| Crystal | Symmetry | Case | Method | Remark | Result |
|---|---|---|---|---|---|
| tetragonal rutile SnO$_2$ | - | $\mathrm{Au_{Sn}}$, charge 0, spin 1/2, about C2h symmetry, nucleus: Au with 6 O at 2.01 to 2.20 Å, part of the defect and with the most spin | HSE06 | transition-metal guests' couplings missed their lab check; the orbital term is left out, and may be large | ¹⁹⁷Au hyperfine A-tensor eigenvalue closest to zero -52.1 MHz; intermediate-magnitude principal value of the ¹⁹⁷Au hyperfine tensor -108 MHz; largest-magnitude principal value of the ¹⁹⁷Au hyperfine tensor -111 MHz; core contribution to the ¹⁹⁷Au Fermi-contact term (A$_{1c}$) -77.8 MHz |
| AlCl₄ on the Al-terminated (100) surface of NiAl | - | - | r2SCAN+rVV10//rev-vdW-DF2 | the same calculation in rev-vdW-DF2 missed its lab check; some starts fell apart, so it may be short-lived | formation energy with Al(s), HCl(g) and H$_2$(g) as reference states -7.77 eV |
| Cu | Fm$\bar{3}$m | interstitial N paired with V substituting for Cu, 108-site supercell, 1.76 Å apart, sharing 4 host neighbours, N beside 5 Cu | RPBE on rescaled r2SCAN geometries | not checked against measurements | binding energy E$_b$ (positive values indicate an attractive interaction) 1.471 eV |
| SiH3OCH(CH3)2 adsorbed on Si/Ti-terminated Ti5Si3(0001) | - | - | RPBE//rev-vdW-DF2 | the same calculation in rev-vdW-DF2 missed its lab check; the program warned about an electronic state | adsorbate binding energy (negative = attractive) -1.73 eV; formation energy w.r.t. CH$_4$(g) + H$_2$O(g) + SiH$_4$(g) + H$_2$(g) 0.38 eV |
| the reaction CH3CH(CH3)OH* → CH3C(CH3)OH* + H* on Rh(111) precovered with 1.9 (EtCp) per nm² | - | 1.57 nm² cell | harmonic transition-state theory on RPBE//rev-vdW-DF2 | may be too fast, as any rise to the separated fragments isn't counted | log10 of the forward rate coefficient in s⁻¹ at 200 °C 4.7; log10 of the forward rate coefficient in s⁻¹ at 300 °C 6.1; log10 of the forward rate coefficient in s⁻¹ at 400 °C 7.2 |
| bixbyite In2O3 | Ia-3 | Sn on In's site next to a vacancy of In, on the In site with 6 O neighbours at a mean 2.18 Å and the In site with 6 O neighbours at a mean 2.19 Å, net spin 1 μB at charge +1 and 0 μB at charge 0 | r2SCAN | one charge is never the lowest (negative U); a lower electronic state was found; such barriers missed their lab check, and real ones can be far lower | classical electron capture barrier at charge +1 from the configuration coordinate diagram 0.10 eV; activation barrier for capture of an electron at charge +1, Marcus model 0.06 eV |
| polar orthorhombic HfO$_2$ | Pca2$_1$ | ($\mathrm{N_{O}}$–$\mathrm{Zr_{Hf}}$) defect complex, charge 0, spin 1/2, on the O site with 3 Hf at a mean 2.10 Å, about C1 symmetry, nucleus: Zr with 6 O at 2.04 to 2.24 Å and 1 N at 2.19 Å, part of the defect, 2.19 Å from the atom with the most spin | PBEsol on HSE06 geometries | the electron may be partly the host's own; the sign means little, as η is near 1 | ⁹¹Zr nuclear quadrupole coupling constant (NQCC) -28.4 MHz |
| pristine Mo(110) | - | band of the bend of SiH bonded to four Mo (the higher in wavenumber of 2 such; one mode per cell) at the reacting site after the step SiH3* → SiH2* + H* (earlier: SiH4 dissociates at its bond to H), 1.1 nm² cell | rev-vdW-DF2 | such values missed their lab check in r2SCAN+rVV10; the product may have lower forms | vibrational frequency in the harmonic approximation 571 cm-1 |